First-principles data

When a (3 3 1)-oriented surface of Zn3MgO4 in P-43m is calculated with r2SCAN (remark: may be polar), the surface energy is 1.58 J/m².
When V4Y3O12 in P21 is calculated with r2SCAN (remark: the magnetic order is undecided), the largest atomic moment is 1.23 μB, the magnetisation is 0.22 T and the lead of parallel spins over the best other order is -3 meV per magnetic atom.
We ran PBEsol on Al2TlRh3 in P4/mmm and found that its computed band gap is 0.00 eV.
We ran r2SCAN on Sr2AsO4Cl in Cmce and found that its magnetic moment is 0.00 μB per atom.
We ran r2SCAN+rVV10 on Ba4Y2O5 in P4/mmm and found that its formation energy is -2.79 eV per atom.
We ran r2SCAN on SnTi7O16 in P21/m and found that its bulk modulus is 195 GPa.
We ran r2SCAN+D4 on V6MoSe11S3 in R3 and found that its barrier to sliding is 1.40 meV/Å².
We ran r2SCAN on Al15Mg6Li11As4Se8S20 in P-42m and found that its density is 2.64 g/cm³, its energy above competing phases is 30 meV/atom and its cohesive energy is 4.02 eV/atom.
Measurements on CaSe (Fm-3m) find a density of 3.8 g/cm³ and a cohesive energy of 185 kcal/mol. When rock-salt CaSe in Fm-3m is calculated with r2SCAN+rVV10, the density is 3.83 g/cm³ and the cohesive energy is 4.79 eV/atom.
When Be2Si2SbAs3 in Pc is calculated with r2SCAN, the computed band gap is 0.90 eV.
When AgBa4LiNa2Te4F4 in P222 is calculated with r2SCAN+rVV10, the bulk modulus is 40 GPa.
We ran r2SCAN on La3Ni in Cmcm and found that its volume is 30.3 Å³ per atom.